Calculated properties

We ran r2SCAN + one-dimensional multiphonon theory with HSE06 coupling on C at an interstitial site in monoclinic hafnium dioxide (net spin 0 μB at charge +4 and 1 μB at charge +3, in a metastable form at charge +3) (remark: one charge is never the lowest (negative U); from an extrapolated curve; near or past the s-wave limit, so it only shows fast capture; such values missed their lab check badly, and real capture can be far faster) and found that its direct multiphonon electron capture cross-section at 300 K, charge state +4 is 6.5e-13 cm².